| compound | symmetry | method | result |
|---|---|---|---|
| SrNiScSe3 | Cmcm | r2SCAN | quadrupole coupling size (Ni) 39.3 MHz; highest NQR line (Ni) 19.9 MHz; field gradient Vzz (Sc) 0.82 ×10²¹ V/m²; field gradient's asymmetry (Sc) 0.09; quadrupole coupling size (Sc) 4.34 MHz; highest NQR line (Sc) 0.929 MHz |
| BiScS$_{2}$ | No. 1 | HSE06 | calculated least direct gap 1.18 eV; calculated band gap with spin-orbit coupling 0.09 eV; calculated least direct gap with spin-orbit coupling 0.11 eV |
| Sr$_{2}$Ca$_{8}$Mg | No. 123 | r2SCAN | formation energy 0.06 eV/atom |
| O7 Ru1 Sn1 Sr3 | I4mm | r2SCAN | mean spins with what they induce (Ru) 2.04 μB |